First-principles data

formula	space group	system	theory	remark	result
CaLaSi4	P-3m1	at the lattice parameters of SrCaSi4	WC	-	density of states within about 0.2 eV of the Fermi level 0.363 states/eV per atom
ZnAgHfMg	F-43m	-	DFT (r2SCAN)	-	energy of formation -0.11 eV/atom
BaMg2Bi2O8	R-3	-	N12	doubtful	hole mass (harmonic mean over directions) 1.373 m_e
Y3LaSr3O9	R3	-	MVS	-	mean electron mass 0.48 m_e